* clean Ru(0001) surface, reaction Ru(EtCp)(NC4H4) → Ru(EtCp)* + NC4H4* (Ru(EtCp)(NC4H4) = (ethylcyclopentadienyl)(pyrrolyl)ruthenium) at a full inhibitor layer of acetylacetone (enol) (bound by Hacac → C5H7O2* + ½ H2; 2.5 per nm²), 1.57 nm² slab cell, gas phase at 10 Pa: transition-state theory on r2SCAN+rVV10 (remark: not checked against measurements; an unconfirmed saddle; the inhibitors move aside, over an unknown barrier; the top may be a constrained point on the way into the layer; with estimated vibrations) log10 of the prefactor of the reaction from the adsorbed state in s⁻¹ at 250 °C 12.9, decadic logarithm of the rate coefficient in s⁻¹ for reaction out of the adsorbed state at 250 °C -4.2
* amorphous SiO2 with 4.1×10¹⁴ OH/cm², reaction O-H* + MoO2Cl2 → O-MoO2Cl* + HCl at a full inhibitor layer of butyltrihydroxysilane (bound by Si(nBu)(OH)3 + H* → SiC4H11O2* + H2O; 2.8 per nm²), 1.45 nm² slab cell, gas phase at 10 Pa: transition-state theory on r2SCAN+rVV10 (remark: not checked against measurements; an unconfirmed saddle; one patch of a glass that a learned potential made; the slab has a lower form; with estimated vibrations) log10 of the prefactor of the reaction from the adsorbed state in s⁻¹ at 400 °C 13.2, decadic logarithm of the rate coefficient in s⁻¹ for reaction out of the adsorbed state at 400 °C 3.4
* clean W(110) surface, reaction [C5H7O2]* + Ta(NMe2)5 → NMe2* + [C5H7O2]Ta(NMe2)4* (Ta(NMe2)5 = pentakis(dimethylamido)tantalum) at a full inhibitor layer of acetylacetone (enol) (bound by Hacac → C5H7O2* + ½ H2; 2.7 per nm²), less one molecule per cell,, 1.48 nm² slab cell, gas phase at 10 Pa: transition-state theory on r2SCAN+rVV10 (remark: not checked against measurements; from a constrained structure, not a true saddle; with estimated vibrations) log10 of the prefactor of the reaction from the adsorbed state in s⁻¹ at 250 °C 9.6, decadic logarithm of the rate coefficient in s⁻¹ for reaction out of the adsorbed state at 250 °C -21.3
* amorphous Al2O3 with 7.2×10¹⁴ OH/cm², reaction [C5H7O2]* + WCl5 → Cl* + [C5H7O2]WCl4 at a full inhibitor layer of acetylacetone (enol) (bound by Hacac + OH* → C5H7O2* + H2O; 3.6 per nm²), 1.11 nm² slab cell, gas phase at 10 Pa: transition-state theory on r2SCAN+rVV10 (remark: not checked against measurements; from a constrained structure, not a true saddle; one patch of a glass that a learned potential made; the slab has a lower form; the true top may be higher; with estimated vibrations) log10 of the prefactor of the reaction from the adsorbed state in s⁻¹ at 400 °C 12.1, decadic logarithm of the rate coefficient in s⁻¹ for reaction out of the adsorbed state at 400 °C -10.1
* NH2/NH-terminated amorphous Si3N4 (4.3 NH2/nm², 4.3 NH/nm²), reaction [C6H5S]* + HfCl4 → Cl* + [C6H5S]HfCl3 at a full inhibitor layer of benzenethiol (bound by PhSH + NH2* → C6H5S* + NH3; 3.4 per nm²), 1.16 nm² slab cell, gas phase at 10 Pa: transition-state theory on r2SCAN+rVV10 (remark: not checked against measurements; its edge-sharing tetrahedra may be unusually reactive; one patch of a glass that a learned potential made; the slab has a lower form; with estimated vibrations) log10 of the prefactor of the reaction from the adsorbed state in s⁻¹ at 250 °C 10.8, decadic logarithm of the rate coefficient in s⁻¹ for reaction out of the adsorbed state at 250 °C -8.7